Calculated properties

1. glassy InGaZnO4, Zn atom (neighbours O at 2.01, 2.03, 2.06 and 2.09 Å; H at 1.90 Å; nearest metal Zn at 2.86 Å; 1.9 Å from the defect) at an O vacancy holding one H (charge +1; as H on metal; the missing O was bonded to 1 In, 2 Ga and 1 Zn; nearest metals Zn at 2.0 Å, Ga at 2.2 Å, In at 2.3 Å, Zn at 3.3 Å and Ga at 3.4 Å): r2SCAN meta-GGA (remark: such values missed their lab check; a learned potential made the glass; includes a lasting rearrangement of the glass) electric quadrupole interaction constant C_Q(⁶⁷Zn) 13.1 MHz, η (EFG) 0.68